Calculated properties

With B3PW91, we obtain for 6H hexagonal perovskite Ba3O9SrTa2 (at a pressure of 6 GPa) a theoretical smallest direct gap of 6.089 eV.

With r²SCAN+D3(BJ), we obtain for tetragonal Cu2HgS4Si (I-42m) (at a pressure of 2 GPa) a theoretical band gap of 0.85 eV.

Calculations on tetragonal TaTi4W5 (P4/mmm) with DFT-PBEsol yield a volume of 15.7 Å³ per atom.

With AM05, we obtain for hexagonal Ni2SbSn (P-6m2) a volume of 16.6 Å³ per atom.